First-principles data

compound & symmetry & system & method & remark & result \\
\hline
monoclinic HfO2 & P21/c & fluorine-on-oxygen substitution, on the O site with 3 Hf neighbours at a mean 2.08 Å, net spin 1 μB at charge 0 and 0 μB at charge -1 & HISS & a lower electronic state was found; the host also self-traps holes; such values missed their lab check & emission width at 0 K (hole capture at charge -1) 0.50 eV \\
clean ruthenium (0001) surface & - & reaction [C6H6N]* + Ru(cymene)(chd) → [C6H6N]Ru(cymene)* + chd (Ru(cymene)(chd) = (1,3-cyclohexadiene)(p-cymene)ruthenium) at a full inhibitor layer of aniline (bound by aniline → C6H6N* + ½ H2; 1.9 per nm²), 1.57 nm² cell, gas at 10 Pa & transition-state theory on rev-vdW-DF2//r2SCAN+rVV10 & not checked against measurements; a spectator ligand has slipped on or left its metal; from a constrained structure, not a true saddle; with estimated vibrations & log10 of the net rate per site in s⁻¹, ignoring competing reactions (150 °C) -17.4; log10 of the net rate per site in s⁻¹, ignoring competing reactions (250 °C) -14.6; log10 of the net rate per site in s⁻¹, ignoring competing reactions (350 °C) -12.7 \\
free-standing monolayer GaS with one S vacancy in the upper face & - & in a periodic sheet of 63 atoms & HSE06+rVV10 on r2SCAN+rVV10 geometries & - & highest filled level relative to the vacuum (upper face) -6.36 eV; lowest empty level relative to the vacuum (upper face) -3.89 eV \\
N_O defect in melt-quenched amorphous InGaZnO4 (quench rate: 270 K/ps) & - & at an O site originally bonded to Zn at 1.89 Å, Zn at 1.95 Å, Zn at 2.10 Å, In at 2.17 Å & DD-PBE0 & a learned potential made the glass; not checked against measurements, and a related check on crystals missed; one site in one model & transition level below conduction band (+1/-1) 1.41 eV; transition level above valence band (+1/-1) 1.98 eV \\